## V_N–F complex near the Si3N4/polar GaN interface, 1.5 Å into the amorphous Si3N4 from interface 1, the Ga face, (0001), of GaN against Si3N4
DFT-r2SCAN results
remark: one site in one model; the defect moves or rebonds away from this site; not checked against measurements
E_bind of F (isolated-atom reference, positive = stable against loss of the atom), same charge +1 with and without the atom: 4.54 eV
E_bind of F (isolated-atom reference, positive = stable against loss of the atom), same charge 0 with and without the atom: 5.91 eV
fluorine binding energy referenced to the free atom (Fermi energy at the GaN valence-band maximum, positive if favourable): 5.92 eV
BE w.r.t. free F atom (positive = bound, midgap EF in GaN): 5.18 eV
E_bind(F) (isolated-atom reference, exothermic positive, EF = E_CBM of GaN): 4.98 eV

## indium dangling bond with two P neighbours and one O neighbour plus an added F atom, near an Al2O3/InP(001) (In-terminated) interface, 0.4 Å into the InP from interface 1, the upper cation-terminated (001) face of InP against Al2O3
DFT-r2SCAN results
remark: one site in one model; the site was built around H, so may be tight; a lower structure may be missing; the passivant also bonds to other atoms; not checked against measurements
E_bind of F (isolated-atom reference, positive = stable against loss of the atom), same charge 0 with and without the atom: 5.31 eV
E_bind(F) (isolated-atom reference, exothermic positive, EF = E_CBM of InP): 5.31 eV